Computed values

InMn (space group P6/mmm), under uniaxial strain of +1% in the [11-20] direction by PBEsol → net magnetic moment μ 1.38 μ_B/atom
VY4P2Se (space group P2/m) by r²SCAN+D3(BJ) → net magnetic moment μ 0.52 μ_B/atom
TiVS4 (space group P2/m) by OFR2 → net magnetic moment μ 0.17 μ_B/atom
NaBVO4 (space group I-4) by HSE06 → net magnetic moment μ 0.14 μ_B/atom
Mn4Fe2Si3Ge3 (space group Imm2) by r2SCAN → net magnetic moment μ 0.99 μ_B/atom
LaOsH6 (space group R-3m) by HISS → net magnetic moment μ 0.12 μ_B/atom
NiCrBaAs2 (space group I-4m2), under 16 GPa pressure by PBEsol → net magnetic moment μ 0.33 μ_B/atom
Co3Ni (space group Pm-3m) by HSE06 → net magnetic moment μ 1.55 μ_B/atom
diiron silicide (space group P-3m1), [0001], [11-20] shear strain component = +1.5% by PBEsol → net magnetic moment μ 0.67 μ_B/atom
Mn2FeC6As6 (space group P-31m) by PBEsol → net magnetic moment μ 0.67 μ_B/atom
ordered BaMnSn0.75Ge0.25 (space group I4mm) by LDA (remark: not the ground state) → net magnetic moment μ 1.18 μ_B/atom
In4Ni3Co (space group Im-3m) by PBEsol+SOC → net magnetic moment μ 0.14 μ_B/atom
CrW2Si2C5 (space group P3m1) by HSE06 → net magnetic moment μ 0.21 μ_B/atom
GaInMnTe4 (space group I-4), at the lattice parameters of MgInGaTe4 by M05-2X → net magnetic moment μ 0.71 μ_B/atom
VTaSc6O2 (space group Fm-3m) by WC → net magnetic moment μ 0.25 μ_B/atom
spinel V2MgO4 (space group Fd-3m), (001) biaxial strain, ε = +1% by HSE06 (remark: not the ground state) → net magnetic moment μ 0.57 μ_B/atom
ErNaSe2 (space group R-3m) by PBEsol → net magnetic moment μ 0.73 μ_B/atom
RuFrF6 (space group R-3m) by optB86b-vdW → net magnetic moment μ 0.38 μ_B/atom
Co4Pt3Ni (space group C222) by PBEsol → net magnetic moment μ 1.10 μ_B/atom
CoSr3O6 (space group C2/m), at the lattice parameters of Ba3CoO6 by r²SCAN+rVV10 → net magnetic moment μ 0.30 μ_B/atom
manganese disulphide (space group R-3m) by v2-sregTM → net magnetic moment μ 1.00 μ_B/atom
AgAuNi2 (space group Fm-3m) by r2SCAN → net magnetic moment μ 0.20 μ_B/atom
VHfCa2N4 (space group P2/m), at the lattice parameters of Ca2HfTaN4 by r²SCAN+rVV10 → net magnetic moment μ 0.12 μ_B/atom
Al3Co4Ge (space group P4/mmm) by optB86b-vdW → net magnetic moment μ 0.16 μ_B/atom
CuSrLiF6 (space group P312), under uniaxial strain of +0.75% in the [1-100] direction by WC → net magnetic moment μ 0.22 μ_B/atom
Fe3Ir3CrV (space group P-6m2) by LDA (remark: doubtful) → net magnetic moment μ 0.43 μ_B/atom
RuNiZnCa2 (space group Cm) by r²SCAN+rVV10 → net magnetic moment μ 0.19 μ_B/atom
nickel(II) perrhenate (space group P-3m1), (0001) biaxial strain, ε = +1% by r²SCAN+rVV10 → net magnetic moment μ 0.18 μ_B/atom
Mn5As (space group Cmmm), at the lattice parameters of Co5As by rev-vdW-DF2 (remark: doubtful) → net magnetic moment μ 0.45 μ_B/atom
stannite-type copper manganese tin selenide, (001) biaxial strain, ε = +2% by LDA → net magnetic moment μ 0.61 μ_B/atom
hexagonal Mn3Ge, -2.25% [0001] uniaxial strain, lateral dimensions fixed by r2SCAN → net magnetic moment μ 2.54 μ_B/atom [expt.: unstrained Mn3Ge (D0_22, I4/mmm): saturation moment per atom 0.23 μB (298 K, composition Mn3.4Ge)]
Cu2FeSr3O6 (space group C2/m) by LDA → net magnetic moment μ 0.28 μ_B/atom